Calculated properties

According to hybrid DFT (HSE06), a complex of Nb incorporated on the Hf sublattice and a vacancy on the O sublattice (Nb_{Hf}–V_{O}) in monoclinic HfO2 (P21/c) (charge 0, spin 1/2, on the O site with 4 Hf at a mean 2.20 Å, about C1 symmetry, nucleus: Nb with 6 O at 2.04 to 2.24 Å, part of the defect and with the most spin) (remark: transition-metal guests' couplings missed their lab check; much of the isotropic part may be the PAW potential's error; the PAW potential put a test molecule's isotropic part far off; the orbital term is left out, and may be large) has a principal ⁹³Nb hyperfine value (smallest in size) of -64.4 MHz, a principal ⁹³Nb hyperfine value (middle in size) of -99.2 MHz, a principal ⁹³Nb hyperfine value (largest in size) of -359 MHz and a core-polarization part of the isotropic ⁹³Nb hyperfine coupling of -46.0 MHz.